First-principles data

r2SCAN+rVV10 run on Ba2ZnSbTe5 (Cmc21) finished: field gradient Vzz (Zn) = 11.5 ×10²¹ V/m², field gradient's asymmetry (Zn) = 0.12, quadrupole coupling size (Zn) = 34.0 MHz, highest NQR line (Zn) = 10.2 MHz, field gradient Vzz (Sb) = -4.37 ×10²¹ V/m², field gradient's asymmetry (Sb) = 0.09
r2SCAN+rVV10 run on K(NH₃)₂NH₂ (C222₁) finished: field gradient Vzz (K) = -2.10 ×10²¹ V/m², field gradient's asymmetry (K) = 0.81, quadrupole coupling size (K) = 3.06 MHz, highest NQR line (K) = 1.69 MHz
DFT (r2SCAN) run on Ti₃Nb₂In (P4/mmm) finished: field gradient Vzz (Nb) = 4.51 ×10²¹ V/m², field gradient's asymmetry (Nb) = 0.00, quadrupole coupling size (Nb) = 34.9 MHz, highest NQR line (Nb) = 5.82 MHz, field gradient Vzz (In) = -8.83 ×10²¹ V/m², field gradient's asymmetry (In) = 0.00
DFT (r2SCAN) run on Y₂ScAgO (P4/mmm) finished: field gradient Vzz (Ag) = 5.21 ×10²¹ V/m², field gradient's asymmetry (Ag) = 0.00, field gradient Vzz (O) = -1.01 ×10²¹ V/m², field gradient's asymmetry (O) = 0.00, quadrupole coupling size (O) = 0.625 MHz, highest NQR line (O) = 0.188 MHz